Calculated properties

PBEsol on HSE06 geometries gives the complex formed by a La-for-Al substitution and a Zr-for-Al substitution in corundum (Al2O3) (charge -1, spin 1, about C1 symmetry, nucleus: Zr with 6 O at 2.08 to 2.24 Å, part of the defect and with the most spin) (remark: not checked against measurements) an e²qQ/h (⁹¹Zr) of -38.7 MHz.

PBE0-D3(BJ)//ωB97X-D3(BJ) gives the gas-phase protolysis ScCp2Cl + HCl → ScCpCl2 + CpH (remark: the same calculation in ωB97M-V missed its lab check on activation energies; the saddle lies below the separated products) a ΔH‡(298 K) relative to separated reactants on the singlet surface of -6.4 kJ mol⁻¹.

r2SCAN+rVV10 predicts that the 8-formula-unit SrZrO3 perovskite supercell with 1 Al substituted for Zr and 1 F for O (minimum-energy configuration among those sampled, fully optimized, P1 symmetry, a ≤ b ≤ c in pseudocubic notation) (remark: not checked against measurements) has a cell length a of 4.059 Å, a unit cell parameter b of 4.063 Å, a c-axis lattice constant of 4.080 Å, a cell volume divided by the number of formula units of 67.29 Å³, an average M–X–M angle between connected octahedra of 158.2 degrees and a greatest deviation of any interaxial angle from 90° of 0.1 degrees.

RPBE on rescaled r2SCAN geometries predicts that O bound to the Si vacancy in Ti3SiC2 [P63/mmc, no. 194] (relative to the defect-free crystal, O adjacent to 3 Ti, H2O as O source and H2 as by-product, pure Si as reservoir for the removed Si) (remark: not checked against measurements) has a solution energy E_sol excluding zero-point energy of 0.94 eV and a ZPE-corrected solution energy (ZPE from r2SCAN) of 0.73 eV.

r2SCAN on HSE06 geometries predicts that Sc on Hf's site next to interstitial H in HfZrO4 [Pc] (polar orthorhombic phase, Hf and Zr in alternate (001) planes, charge -1, spin 1/2, about C1 symmetry, nucleus: Zr with 7 O at 2.05 to 2.25 Å, 3.54 Å from the atom with the most spin) (remark: hardly checked against measurements for such a metal; this charge is never the stable one; the orbital term is left out, and may be large; the isotropic part lacks core polarization; in a test radical the isotropic part was over 25% off the all-electron value) has a ⁹¹Zr dipolar hyperfine term T (A∥ = a_iso + 2T) of 0.97 MHz.

LC-ωPBE-D3(BJ)/SMD//B3LYP-D4 gives Si–O bond scission in SiH2(GeH3)-OH, a molecular model of SiGe, via acidic hydrolysis with H3O⁺ in water (plus 3 explicit H2O, etchant conc. 1 M, proceeding associatively) (remark: this method missed its lab check; in ωB97M-V/SMD it lies below a neighboring minimum, so is no barrier from that side; probably too high, as the hydronium must stay beside the bond) a Gibbs free energy difference ΔG at 25 °C of transition state 1 (Si-O formation accompanied by H transfer) with respect to the sum of the isolated reactants of 44.1 kJ mol⁻¹ and a free-energy change from the separated reactants to the second transition state (Si–O bond scission accompanied by hydrogen transfer) at 25 °C of 46.4 kJ mol⁻¹.

PBEsol ΔSCF on r2SCAN+rVV10 geometries gives an N atom (in C8H23HfN4; bonded to 2 C and Hf, and to C of the surface) of reacted Hf(NMe2)4 (split into C8H23HfN4 (on C) and H (on C)) on clean diamond(100)-(2×1) surface with symmetric dimers (coverage 0.99 × 10¹⁴ cm⁻²) (remark: not checked against measurements; other products may be lower) a N 1s core-level shift with respect to N bound to 2 C and Hf in gas-phase Hf(NMe2)4 of 1.82 eV.

DFT (r2SCAN) gives an isolated [111] nanowire with a diameter of 0.77 nm, made of AlNb3 [Pm-3n, no. 223] (24-atom Al6Nb18 repeat unit, axial transport at 300 K, atomic-sphere projection) (remark: magnetic here, unlike the bulk, perhaps spuriously; functionals differ widely on its moments) a fraction of the ballistic conductance carried by undercoordinated atoms of 95.0 %.